DFT results

Crystal, System, Theory, Remark, Result
densified amorphous SiO2, "one H2 molecule, at one cell's bottleneck, in a ring of 10 Si and 10 O atoms, centred 2.13 Å from the nearest atom of the undisturbed glass, closest contact H to O 2.19 Å", r2SCAN+rVV10, not checked against measurements; the glass is a bond-switching model, "permeation activation energy E_P (maximum along the most favorable pathway through the glass, measured from the free gas) 0.47 eV; diffusion activation energy E_D (maximum along the most favourable pathway through the glass, measured from the most stable site) 0.62 eV; zero-point contribution to the permeation barrier 0.13 eV"
"SiOCN (amorphous, 11 at% H, model formula Si₄₀O₄₀N₁₈C₁₀H₁₄)", "one Xe atom, in the ring of 7 Si, 2 N and 5 O forming one cell's limiting constriction, whose centre lies 1.79 Å from the nearest atom of the undistorted network, shortest contact 2.66 Å for Xe···O", PBE0-D3(BJ) on r2SCAN+rVV10 geometries, not checked against measurements; the glass is a bond-switching model, "permeation activation energy E_P (maximum along the most favorable pathway through the glass, measured from the free gas) 4.53 eV; diffusion activation energy E_D (maximum along the most favourable pathway through the glass, measured from the most stable site) 5.05 eV"
organosilicate glass (SiCOH) with CH3/Si = 2/3 (Si₂₇C₁₈O₄₅H₅₄ model), "one CO molecule, in the limiting constriction of one cell, whose centre lies 1.91 Å from the nearest atom of the undistorted network, shortest contact 2.48 Å for C···H", r2SCAN on r2SCAN+rVV10 geometries, "not checked against measurements; the glass is a bond-switching model; the top is approximate, as no saddle converged", "permeation activation energy E_P (maximum along the most favorable pathway through the glass, measured from the free gas) 0.11 eV; diffusion activation energy E_D (maximum along the most favourable pathway through the glass, measured from the most stable site) 0.17 eV"
"a-C:H (36 at.% H, C₉₆H₅₄)", "one Ne atom, passing through the 27-membered carbon ring at one cell's bottleneck, centered 1.46 Å from the nearest atom of the glass before gas insertion, closest approach Ne to H 1.97 Å", rev-vdW-DF2 on r2SCAN+rVV10 geometries, not checked against measurements; the glass is a bond-switching model, "permeation activation energy E_P (maximum along the most favorable pathway through the glass, measured from the free gas) 0.91 eV; diffusion activation energy E_D (maximum along the most favourable pathway through the glass, measured from the most stable site) 0.88 eV"
hydrogenated amorphous silicon nitride (SiN:H) with 20% H (modelled as Si44N62H26), "one HF molecule, at one cell's bottleneck, in a ring of 8 Si and 8 N atoms, centred 1.42 Å from the nearest atom of the undisturbed glass, closest contact H to N 1.31 Å", PBE0-D3(BJ) on r2SCAN+rVV10 geometries, "not checked against measurements; the glass is a bond-switching model; for the intact gas, which may also react with the glass; one of the path's saddles is unconfirmed, so the barrier may be too low", "permeation activation energy E_P (maximum along the most favorable pathway through the glass, measured from the free gas) 0.28 eV; diffusion activation energy E_D (maximum along the most favourable pathway through the glass, measured from the most stable site) 0.96 eV"